Calculated properties

| Compound | Space group | Case | Theory | Remark | Result |
|---|---|---|---|---|---|
| zinc-blende GaP | F-43m | Te on P's site next to a vacancy of P, in its lowest form at each charge | DD-r2SCAN | not checked against measurements | lowest principal value of the elastic dipole (positive if it expands the crystal) (charge 0) -8.9 eV; middle principal value of the elastic dipole (positive if it expands the crystal) (charge 0) -6.8 eV; highest principal value of the elastic dipole (positive if it expands the crystal) (charge 0) 8.0 eV |
| WH2(O)2···SiH3Cl product complex formed by gas-phase ligand exchange between WH(O)2Cl and SiH4 | - | 2S+1 = 1 | PW6B95-D3(BJ)//ωB97X-D3(BJ) | not checked against measurements | enthalpy at 298 K relative to the separated reactants 33.1 kJ/mol |
| reaction SiH3CH3* → CH3* + SiH3* on Si-terminated CoSi2(111) precovered with 0.7 iPr-dad per nm² | - | 1.49 nm² cell, iPr-dad: 1,4-diisopropyl-1,4-diazabutadiene | r2SCAN+rVV10//rev-vdW-DF2 | not checked against measurements | reaction energy (each species adsorbed separately) -1.00 eV |
| Ce-doped t-ZrO2 (P42/nmc, 12.5% Ce on cation sites) | - | εxx = εyy = -2% referred to the polar phase's (001) plane, this phase's own lowest-energy orientation, one SQS realization, Zr28Ce4O64 | r2SCAN+rVV10 | this method missed its lab check | energy relative to the polar Pca21 film -8.4 meV per formula unit |
| 2H-WSe2 | No. 194 | O_Se–v_W pair, 2H polytype, at the measured lattice, charge -1, Cs symmetry, local vibrational mode: the 4th highest of 4, mostly of atoms other than the defect's O, in a phonon gap | r²SCAN | its lab check passed, but had no case like this; the ground state's spin is unsure | harmonic wavenumber 155 cm-1 |
| gas-phase dissociative ionization e⁻ + Ge(NH2)(dmamp) → Ge(NH2) + dmamp⁺ (rearranged) + 2 e⁻ | - | dmamp: 1-dimethylamino-2-methyl-2-propoxo | B2GP-PLYP-D3(BJ)//ωB97X-D3(BJ) | not checked against measurements | thermochemical threshold energy at 0 K 8.86 eV |
| dissociation of adsorbed SiCl4 into adsorbed SiCl3 and Cl on the Si-terminated C54-TiSi2(111) surface precovered with 3.7 CH3CH(CH3)O/nm² | - | slab area 1.36 × 10⁻¹⁴ cm² per cell | harmonic transition-state theory on rev-vdW-DF2 | this method missed its lab check on clean surfaces' barriers; the surface itself rearranges; the barrier may be too low, as DFT didn't follow the whole path; may be too fast, as any rise to the separated fragments isn't counted | log10 of the forward rate constant in s⁻¹ (200 °C) 4.4; log10 of the forward rate constant in s⁻¹ (300 °C) 6.0; log10 of the forward rate constant in s⁻¹ (400 °C) 7.1; log10 of the reaction probability per collision from the gas (300 °C, if the layer doesn't block it) -5.7 |
| fluorite CaF2 | - | Na_Ca–v_F pair, charge 0, atom: Ca with 7 F at 2.27 to 2.33 Å, 2.5 Å from the defect | r²SCAN | - | Bader charge of Ca (ground state) 1.68 e; change in the Bader charge of Ca (from the perfect crystal) -0.01 e |
| diffusion of the pair of substitutional Sb and a vacancy on Si sites along the (114)[1-10] symmetric tilt grain boundary in C11b MoSi2 | - | - | RPBE | not checked against measurements | segregation energy from the same defect in bulk MoSi2 (negative if bound) -3.09 eV |
| gaseous SiH(NHtBu)2 | - | name: bis(tert-butylamido)hydridosilicon | G0W0@ωB97X-D3(BJ)//ωB97X-D3(BJ) | not checked against measurements | binding energy of occupied level 19 (counted from the highest, with levels of like energy grouped) 17.1 eV; binding energy of occupied level 20 (counted from the highest, with levels of like energy grouped) 18.3 eV; binding energy of occupied level 21 (counted from the highest, with levels of like energy grouped) 18.7 eV; binding energy of occupied level 22 (counted from the highest, with levels of like energy grouped) 22.3 eV; binding energy of occupied level 23 (counted from the highest, with levels of like energy grouped) 24.1 eV; binding energy of occupied level 24 (counted from the highest, with levels of like energy grouped) 27.2 eV |
| La-doped InGaZnO4 (R3m, 11.1% of Zn sites substituted, 1.4×10²¹ cm⁻³) | - | gallium and zinc occupying different crystal layers, neutral dopant superlattice, r2SCAN cell parameters of the undoped host, SOC excluded | LAK on r2SCAN geometries | not checked against measurements | shift of the valence band edge on doping (aligned at the host's cores) -0.186 eV; spectral weight kept by the valence band edge 79 %; share of the valence band edge on La 0.4 %; shift of the conduction band edge on doping (aligned at the host's cores) 0.053 eV; spectral weight kept by the conduction band edge 94 %; share of the conduction band edge on La 0.8 % |
| C-type Y2O3 | - | Co diffusing interstitially, path: the lowest for long-range travel, charge +1 | PBEsol | not checked against measurements | migration barrier 1.11 eV; migration volume (positive if pressure raises the barrier) 2.2 Å³ |
| gaseous B(iPr)2 | - | name: diisopropylboron | ωB97M-V//ωB97X-D3(BJ) | not checked against measurements | adiabatic ionization energy 5.56 eV |
| Ge(111) with one F on each top Ge atom | - | etch step (*Ge)GeF3 + F(g) → *Ge• + GeF4(g) (F• breaking the last Ge-Ge back bond; once the site has reacted with 2 F2), periodic surface cell, 1.25 nm² in area | HSE06-D3(BJ)//r2SCAN+rVV10 | not checked against measurements; an adsorbed atom starts beneath the surface | reaction energy (from the separated reactants to the separated products) -3.12 eV |
| 2H-AlN | - | Ni_Al, charge -2, spin 1/2, about Cs symmetry, nucleus: Al with 4 N at 1.82 to 1.91 Å, 3.17 Å from the atom with the most spin | HSE06 | - | quadrupole coupling eQVzz/h of ²⁷Al -6.12 MHz; field-gradient asymmetry η 0.18; net spin on the atom (in its Voronoi cell) 0.001 electrons |
| hexagonal La2O3 | P-3m1 | Sr on La's site next to interstitial H, charge -1, spin 1/2, about Cs symmetry, nucleus: La with 7 O at 2.32 to 2.77 Å, 4.78 Å from the atom with the most spin, mean of 2 alike | HSE06 | this charge is never the stable one; the isotropic part lacks core polarization | principal ¹³⁹La hyperfine value (smallest in size) 20.5 MHz; principal ¹³⁹La hyperfine value (middle in size) 20.6 MHz; principal ¹³⁹La hyperfine value (largest in size) 31.8 MHz |